{"compound": "C26H10N4Se4", "space_group": "P-1", "system": "on the lattice of C26H10N4S4", "method": "HSE06+D3(BJ)", "computed band gap [eV]": 0.7}
{"compound": "C17H15NO4", "space_group": "P1", "system": "at 4.5 GPa", "method": "r2SCAN+D3(BJ)", "computed band gap [eV]": 2.3}